r2SCAN+rVV10 predicts that single Nb atom on free-standing monolayer 1H-MoSe₂ with a V_MoSe3 vacancy complex (one Mo and three neighbouring Se, cut from the upper face) (remark: not checked against measurements; leaving the opening costs more) has an Eb(top→bottom) through the sheet, referenced to the landing site of 0.12 eV and a through-sheet diffusion barrier from below, starting at the landing site of 0.22 eV.

HSE06+rVV10 on r2SCAN+rVV10 geometries gives one gallium atom on free-standing monolayer 1H-WS₂ with oxygen in place of one sulfur of the upper face (remark: not checked against measurements) an Eb(top→bottom) through the sheet, referenced to the landing site of 5.74 eV and a through-sheet diffusion barrier from below, starting at the landing site of 5.35 eV.

rev-vdW-DF2 on r2SCAN+rVV10 geometries predicts that single Mo atom on suspended single-layer 1H-MoTe₂ with one V_Te in the top face (remark: not checked against measurements; assumes that the spin changes freely; leaving the opening costs more) has an Eb(top→bottom) through the sheet, referenced to the landing site of 2.50 eV and a through-sheet diffusion barrier from below, starting at the landing site of 2.50 eV.

r2SCAN+rVV10 predicts that one scandium atom on free-standing monolayer 1H-MoSe₂ with oxygen in place of one selenium of the upper face (remark: not checked against measurements; a trap on the path costs more to leave; from below, a trap on the path costs more to leave) has an Eb(top→bottom) through the sheet, referenced to the landing site of 2.45 eV and a through-sheet diffusion barrier from below, starting at the landing site of 1.10 eV.

RPBE-D3(0) on r2SCAN+rVV10 geometries predicts that a single H atom on freestanding 1L h-BN with one V_N defect (relaxed defect asymmetric between its two sides, one designated the upper) (remark: r2SCAN+rVV10 missed the one such barrier measured; only between two bound sites, not for getting free; leaving the opening costs more; partly strain, at r2SCAN+rVV10's lattice constant) has a translocation barrier from the upper-side landing site of 1.92 eV and an Eb (from below, from the landing site) of 1.93 eV.

r2SCAN+rVV10 gives Hf adatom on a free-standing 1H-MoSe₂ monolayer with two neighbouring V_Se2 column vacancies, top and bottom Se missing in each (remark: not checked against measurements; leaving the opening costs more) a trans-sheet penetration energy barrier measured from the as-landed position of 1.24 eV.

r2SCAN+rVV10 predicts that one Br atom on free-standing graphene with a single C vacancy whose 3 rim atoms are replaced by N (remark: r2SCAN+rVV10 missed the one such barrier measured; bonds of the sheet break open; the atom probably desorbs more easily than it passes) has an energy barrier from its landing spot through the sheet to the opposite side of 6.43 eV and an energy barrier for crossing the sheet from the most stable site of 6.44 eV.

r2SCAN+rVV10 gives one N atom on free-standing graphene with a Stone-Wales defect (remark: r2SCAN+rVV10 missed the one such barrier measured; bonds of the sheet break open; a trap on the path costs more to leave; only between two bound sites, not for getting free; leaving the opening costs more) an energy barrier from its landing spot through the sheet to the opposite side of 1.35 eV.

RPBE-D3(0) on r2SCAN+rVV10 geometries predicts that one Se guest atom on free-standing monolayer 1H-WS₂ with a top-and-bottom pair of V_S (closest possible) (remark: r2SCAN+rVV10 missed the one such barrier measured; bonds of the sheet break open; assumes that the spin changes freely; partly strain, at r2SCAN+rVV10's lattice constant) has an energy barrier from its landing spot through the sheet to the opposite side of 4.47 eV.

HSE06+rVV10 on r2SCAN+rVV10 geometries gives an isolated In adatom on free-standing 1H-phase monolayer MoS₂ with one S vacancy in the top surface, strained biaxially by +2% (tensile) (remark: not checked against measurements; the top is a crossing of two electronic states) an Eb(top→bottom) through the sheet, referenced to the landing site of 5.32 eV and a through-sheet diffusion barrier from below, starting at the landing site of 4.95 eV.

HSE06-D3(BJ) on r2SCAN+rVV10 geometries predicts that one Si atom on free-standing monolayer 1H-MoS2 with two S vacancies, one in each face and as close as they can be (remark: r2SCAN+rVV10 missed the one such barrier measured; bonds of the sheet break open; only between two bound sites, not for getting free; assumes that the spin changes freely; partly strain, at r2SCAN+rVV10's lattice constant) has an energy barrier from its landing spot through the sheet to the opposite side of 2.39 eV.

r2SCAN+rVV10 gives single Sc atom on freestanding pristine monolayer 1T-HfS₂ (remark: not checked against measurements; assumes that the spin changes freely) a trans-sheet penetration energy barrier measured from the as-landed position of 3.37 eV.